First-principles data

Compound & Space group & System & Method & Remark & Result \\
\hline
I2 Sn1 & R$\bar{3}$m & - & LDA & - & elastic stiffness constant C$_{44}$ 5.94 GPa; ν$_{H}$ 0.303 \\
B2 N1 P1(11$\bar{2}$0) surface & R3m & slab thickness = 10.1 Å & PW91 & doubtful: it includes the strain energy of another functional's geometry & γ$_{surf}$ 0.43 J m-2 \\